First-principles data

Formula; Symmetry; Case; Method; Remark; Result
trigonal Cu6InSn; No. 164; superlattice, 2/2 stacking; r²SCAN; -; average volume per atom 14 A^3/atom
C15 ZrMn2; -; -; LDA; -; "density of electronic states g(E) within roughly 0.4 eV on either side of the Fermi level 1.373 states/eV per atom; spin polarisation in the vicinity of the Fermi level 10.28 %; largest local magnetic moment (spin contribution) 0.418 μ_B"
orthorhombic K2Ga2O2TeS; No. 25; superlattice, 2/2 stacking; r²SCAN; doubtful: the k-mesh, or the interpolation on it, may be too coarse; density of electronic states g(E) within roughly 0.4 eV on either side of the Fermi level 0.148 states/eV per atom
ZrPdPtSi2; I-4m2; -; TPSS; -; density of electronic states g(E) within roughly 0.4 eV on either side of the Fermi level 0.531 states/eV per atom
orthorhombic Ta2Zn3Pt3; No. 25; superlattice, 1/1 stacking; HSE; -; density of electronic states g(E) within roughly 0.4 eV on either side of the Fermi level 0.422 states/eV per atom
rhombohedral TaSeS; No. 166; superlattice, 4/4 stacking; rev-vdW-DF2; -; density of electronic states g(E) within roughly 0.4 eV on either side of the Fermi level 0.478 states/eV per atom
orthorhombic CaCo2Ga2; No. 70; -; HSE; -; average volume per atom 17 A^3/atom
trigonal Sc3Pt2; No. 164; -; GGA-PBEsol; -; "density of electronic states g(E) within roughly 0.4 eV on either side of the Fermi level 0.591 states/eV per atom; Voigt–Reuss–Hill shear modulus 47.69 GPa; polycrystalline Young's modulus (Hill) 126.1 GPa; elastic modulus C11 175.5 GPa; elastic modulus C12 85.83 GPa; elastic modulus C13 90.18 GPa"
monoclinic ZnGePSb; No. 9; -; GGA-PBEsol; -; average volume per atom 23 A^3/atom
orthorhombic CoAgCu4; No. 38; superlattice, 1/1 stacking; HSE; -; theoretical VBM–CBM gap 0.0 eV
orthorhombic TiSnS4; No. 74; superlattice, 1/1 stacking; GGA-PBEsol; -; enthalpy of formation -0.8 eV atom⁻¹
orthorhombic ordered Sc0.5Ga0.5N; No. 26; -; MACE-MPA-0 (machine-learned potential); -; enthalpy of formation -1.1 eV atom⁻¹
cubic HfAuIn; No. 216; -; GGA-PBEsol; -; signed birefringence (n_ε − n_ω) 0.000
cubic BaNbO3; -; -; GGA-PBEsol; -; density of electronic states g(E) within roughly 0.4 eV on either side of the Fermi level 0.244 states/eV per atom
tetragonal MoWB2O8; No. 81; superlattice, 2/2 stacking; r²SCAN; -; average volume per atom 15 A^3/atom
rhombohedral Sc2SnS; No. 166; -; r²SCAN; -; density of electronic states g(E) within roughly 0.4 eV on either side of the Fermi level 0.547 states/eV per atom
NbSeS; R3m; 2 + 2 superlattice; rVV10; -; "elastic modulus C33 54.39 GPa; elastic modulus C44 9.45 GPa; ν (Hill average) 0.287"
orthorhombic LiBaCaCuO4; No. 47; superlattice, 1/1 stacking; r²SCAN; -; enthalpy of formation -2.1 eV atom⁻¹
tetragonal ScSF; No. 129; -; mBJ; -; directional harmonic mean hole mass ⟨1/m_h*⟩⁻¹ 0.601 mₑ
Pt5In; Cmmm; -; r²SCAN; -; enthalpy of formation -0.3 eV atom⁻¹
orthorhombic PtAuAl; No. 65; superlattice, 1/1 stacking; r2SCAN+SOC; -; enthalpy of formation -0.6 eV atom⁻¹
tetragonal ordered Ta0.25Nb0.75Ni; No. 107; -; r²SCAN; -; "lattice parameter a 4.458 Å; c-axis length 11.56 Å; ρ 10.04 g/cm³; mean nearest-neighbour (NN) spacing 2.574 Å; mean nearest-neighbour (NN) distance of nickel for a coordination number of 9 2.592 Å"
A15 Mo3Si; No. 223; -; PBEsol+DMFT; -; "long-time d-shell moment in the paramagnet (maximum over sites) 0.032 μ_B; maximum instantaneous local moment of a d shell 1.740 μ_B; quasiparticle mass enhancement factor m*/m_b 1.093"
trigonal ordered In0.5Ga0.5P; No. 156; superlattice, 2/2 stacking; GFN1-xTB (tight binding); -; θ_D^el 316.7 K